| Crystal | System | Method | Remark | +1/-1 ionization level above the VBM of bixbyite In2O3 [eV] |
|---|---|---|---|---|
| Zn on In's site near the interface of amorphous Al2O3 on bixbyite In2O3(001) | 3.9 Å into the bixbyite In2O3 from interface 1 | HISS | one site in one model; the same calculation in HSE06 missed its lab check | 1.39 |